## tetragonal Mn$_{2}$TiP$_{2}$ [I4/mmm]
LDA (VWN) results
electronic density of states near the Fermi level (within about 0.2 eV): 0.986 states/eV per atom

## monoclinic Cd$_{4}$Al$_{2}$Sr$_{3}$ [C2/m], on the lattice of Sr3Al2Sn4
HSE results
electronic density of states near the Fermi level (within about 0.2 eV): 0.416 states/eV per atom

## tetragonal Ba$_{2}$P$_{2}$O$_{5}$ [P4/mmm], on the lattice of Ba2V2O5
WC results
electronic density of states near the Fermi level (within about 0.2 eV): 0.113 states/eV per atom

## delta-tungsten mononitride [P$\bar{6}$m2], +6.75% shear strain between [0001] and [1-100]
HSE03 results
electronic density of states near the Fermi level (within about 0.2 eV): 0.472 states/eV per atom
Fermi-surface average of v$_{F}$: 7.262 10⁵ m/s
energy relative to the unstrained structure: 18.66 meV per atom
shear stress σ$_{s}$: 7.998 GPa